A carbon–vacancy defect pair (C_O–V_O) in HfZrO4 (HZO) (Pc, monoclinic) (polar orthorhombic phase, Hf and Zr in alternate (001) planes, charge -1, spin 1/2, on the O site with 1 Hf and 2 Zr at a mean 2.11 Å and the O site with 2 Hf and 2 Zr at a mean 2.19 Å, about C1 symmetry, nucleus: O with 2 Hf at 2.03 to 2.12 Å and 1 Zr at 2.17 Å, 3.19 Å from the atom with the most spin) was studied in DD-PBE0 on HSE06 geometries (remark: this charge is never the stable one), where its isotropic ¹⁷O HFCC equals -13.9 MHz, its anisotropic ¹⁷O hyperfine coupling constant b (A∥ = a + 2b) equals -3.49 MHz, its eQV_zz/h at the ¹⁷O nucleus equals 1.42 MHz and its Voronoi atomic spin population ρ equals 0.045 electrons. A chlorine–vacancy defect pair (Cl_O–V_O) in corundum (aluminum oxide) (charge +1, atom: Cl with 4 Al at 2.15 to 2.29 Å and 9 O at 2.64 to 2.78 Å, part of the defect) was studied in HSE06 ΔSCF on r²SCAN geometries (remark: such values missed their lab check, which had only other elements), where its Cl 2p core-level binding energy shift relative to substitutional Cl on the O site in charge state +1 equals -0.23 eV. Within HSE06 on r²SCAN geometries, Ge (Fd-3m) with Tl on 1.56% of the Ge sites (6.8×10²⁰ cm⁻³) (periodic array of neutral dopants, at the undoped r2SCAN lattice, no spin-orbit coupling, conduction band edge taken at L) (remark: not checked against measurements) is found to have a distance of EF below the VB edge of 0.306 eV and a distance of the Fermi level below the bottom of the conduction band of 0.910 eV. The 24 In atoms in InGaZnO4 (amorphous) (pristine structure from quench run 6) was studied in HSE06 on r²SCAN geometries (remark: such values missed their lab check, which had only other elements; a learned potential made the glass), where its mean absolute C_Q(¹¹⁵In) (all sites) equals 201 MHz, its magnitude of the ¹¹⁵In quadrupole coupling constant C_Q averaged over the 7 atoms with 5 O nearest neighbors equals 224 MHz and its magnitude of the ¹¹⁵In quadrupole coupling constant C_Q averaged over the 16 atoms with 6 O nearest neighbors equals 184 MHz. Within PBE0-D3(BJ)//ωB97X-D3(BJ), gaseous W(O)Me⁻ (triplet, anion of: methyloxotungsten) (remark: the singlet is spin-contaminated, so the true gap is probably about twice this) is found to have an electronic energy difference (singlet minus triplet) of 0.25 eV. an individual molybdenum atom adsorbed on W(110) with 1/4 ML of molybdenum embedded in the first atomic layer was studied in r²SCAN+rVV10 (remark: this method missed its lab check on metal adatoms; the added element's arrangement is assumed), where its adsorption energy relative to the free atom (negative = bound) equals -5.217 eV. SiGe (F-43m) with Al on 6.25% of the Si sites (1.5×10²¹ cm⁻³) (ordered alloy, periodic array of neutral dopants, at the undoped r2SCAN lattice, no spin-orbit coupling) was studied in TASK on r²SCAN geometries (remark: not checked against measurements), where its valence band maximum relative to the Fermi level in the undoped crystal with the same hole density and a uniform neutralising background equals 0.499 eV. Within PBE0-D4//rev-vdW-DF2, solid Al(C9H21Si2)3 (C9H21Si2 has SMILES C[Si](C)(C)C=C[CH-][Si](C)(C)C) (molecular solid crystallizing in P-1, primitive cell containing 2 formula units) (remark: the same calculation in rev-vdW-DF2 missed its lab check on differences between like compounds) is found to have a static sublimation energy without vibrational contributions of 142.8 kJ/mol, a ΔH_subl at 298 K (est., static energy less 2RT) of 137.8 kJ/mol and a ΔE_disp (D4 part of the static sublimation energy) of 180.7 kJ/mol. Within ωB97M-V//ωB97X-D3(BJ), the addition reaction MoO2F2 + HCHO → Mo(HCOO)(OH)F2 in the gas phase (remark: not checked against measurements) is found to have a ΔHTS (298 K, singlet, step 2 of 2, vs. separated reactants) of 184.5 kJ/mol. Within r2SCAN meta-GGA, a Ga atom (bonded to 4 O; 3.62 Å from the defect) at interstitial H (charge -1; as a hydroxyl; nearest metals Zn at 2.5 Å, Ga at 2.6 Å, Zn at 2.6 Å, Zn at 2.6 Å and Zn at 2.6 Å) in amorphous gallium-zinc oxide (1:1 Ga:Zn) (remark: not checked against measurements; a learned potential made the glass; it may ionize in a larger cell; metals trap two of the electrons, and in HSE06 such forms are almost never as stable as charge +1; includes a lasting rearrangement of the glass; without the cell's charged background, about 0.2 eV higher per unit of positive charge; with the core hole its sign may differ) is found to have an initial-state Ga 1s core-level binding energy shift relative to the Ga average in the defect-free film of 0.11 eV and a change in the atom's initial-state Ga 1s binding energy on introducing the defect of 0.01 eV. The reaction OH(surface) + 1/2 Cl2(g) → Cl(surface) + 1/2 O2(g) + 1/2 H2(g) on hydroxylated monoclinic HfO2(001) with a bridging OH coverage of 7.6 per nm², in which 0.9 OH per nm² have been replaced by Cl (periodic surface cell, 1.05 nm² in area) was studied in r²SCAN+rVV10 (remark: not checked against measurements), where its mean energy of reaction for building up this coverage from zero equals 1.60 eV. Within DFT (PBEsol), an arsenic interstitial defect (As_i) in AlN (aluminum nitride) (defect charge of -1) (remark: rough, as an atom is too loosely held to be harmonic) is found to have a k_stretch(As–N) for the nearest N of 17.3 eV/Å², a k_stretch(As–Al) for the nearest Al of 15.0 eV/Å² and an As–Al stretching force constant for the 2nd nearest Al atom of 13.1 eV/Å².